Calculated properties

crystal; case; functional; remark; reactant-complex free energy at 25 °C, referenced to the free reactants [kJ mol⁻¹]; ΔG(separated reactants → intermediate) at 25 °C, with the bond cleaved and a new substituent on the central atom [kJ mol⁻¹]; relative Gibbs energy of TS2 (hydrogen transfer, 25 °C, separated reactants as zero) [kJ mol⁻¹]; Gibbs energy ΔG of the post-reactive complex relative to the reactants at infinite separation (25 °C) [kJ mol⁻¹]
Ge–H bond of GeH(SiH3)2–H, a SiGe cluster model, cleaved by OH⁻ with N(CH3)4⁺ in water; direct mechanism with no adduct intermediate, 3 additional explicit waters, preformed etchant complex at 1 mol/L; PBE0-D3(BJ)/SMD//B3LYP-D4; this method missed its lab check; 24.9; 108.3; 108.4; 22.6